Computed values

Calculations on Ru(acac)3/Ru(0001) (acac: acetylacetonate) with r²SCAN+rVV10//rev-vdW-DF2 (remark: the same calculation in rev-vdW-DF2 missed its lab check on binding energies; an adsorbed state has a lower form, perhaps behind a barrier) yield a harmonic-oscillator adsorption free energy at 10 Pa, 200 °C of -2.04 eV, a harmonic-oscillator adsorption free energy at 10 Pa, 300 °C of -1.65 eV and a harmonic-oscillator adsorption free energy at 10 Pa, 400 °C of -1.26 eV. Calculations on a Zn atom (bonded to 3 O; to 4 O without the defect; 2.64 Å from the defect) at an O vacancy holding one H (charge +1; as H on metal; the missing O was bonded to 4 Zn; nearest metals Zn at 2.0 Å, Zn at 2.1 Å, Zn at 2.2 Å, Zn at 2.6 Å and Zn at 3.6 Å) in amorphous InZnO_x (In/Zn = 1/5) with DFT-r2SCAN (remark: such values missed their lab check; a learned potential made the glass; includes a lasting rearrangement of the glass) yield a C_Q (e²qQ/h) of ⁶⁷Zn of 48.3 MHz and a quadrupolar asymmetry of 0.10. Calculations on the reaction O-Hf(NMe2)3* + H2O → O-Hf(NMe2)2(OH)* + HNMe2 (co-reactant's ligand exchange; following O-H* + Hf(NMe2)4 → O-Hf(NMe2)3* + HNMe2; the grafted Hf is bonded to two O and one OH of the surface) on monoclinic HfO2(001) with a bridging hydroxyl coverage of 7.6 OH/nm² (1.06 nm² cell) with HSE06-D3(BJ)//r²SCAN+rVV10 (remark: not checked against measurements) yield an E_ads before reaction (negative = bound) of -0.91 eV, an energy change on going from the separated reactants to the separated products of -0.26 eV, a reaction energy at the most stable site found, from separated reactants to separated products of -0.92 eV, a pre-desorption reaction energy, from separated reactants to adsorbed products of -1.05 eV and a product desorption energy of 0.79 eV. Calculations on a Ga atom (bonded to 4 O at 1.83 to 1.86 Å) in InGaZnO4 (amorphous, quench rate = 270 K/ps) (defect-free, quenched sample 1) with HSE06 on r²SCAN geometries (remark: such values missed their lab check; a learned potential made the glass) yield a ⁷¹Ga quadrupolar coupling constant C_Q of 16.3 MHz. Calculations on the reaction Al(CH3)BrCl* → Al(CH3)Br* + Cl* on Al-terminated γ-TiAl(110) with RPBE//rev-vdW-DF2 (remark: this method puts whole depositions too far uphill) yield a ΔE of reaction with adsorbates at infinite separation of 0.13 eV. With scalar-relativistic Hartree-Fock, we obtain for an isolated pair of neutral Si and Rh atoms (lowest electronic state found, head-on collision, by centre-of-mass energy) (remark: not checked against measurements) a minimum approach distance at an energy of 1000 eV of 0.528 angstrom and a minimum approach distance at an energy of 3000 eV of 0.3584 angstrom. With binary-encounter-Bethe (BEB) theory on Hartree-Fock orbitals with an ωB97M-V threshold, we obtain for gaseous GaH3(NMe3) (name: trihydrido(trimethylamine)gallium) (remark: not checked against measurements) a σ_ion (total, electron impact, 70 eV) of 14.4 Å², a σ_ion (total, electron impact, 100 eV) of 14.0 Å², a σ_ion (total, electron impact, 200 eV) of 11.3 Å², a σ_ion (total, electron impact, 500 eV) of 6.78 Å² and a σ_ion (total, electron impact, 1000 eV) of 4.20 Å². With CCSD(T)//ωB97X-D3(BJ), we obtain for gaseous GeMe4 (name: tetramethylgermane) (remark: not checked against measurements) a vertical ionization potential of 10.24 eV and an adiabatic ionisation potential (AIP) of 9.11 eV.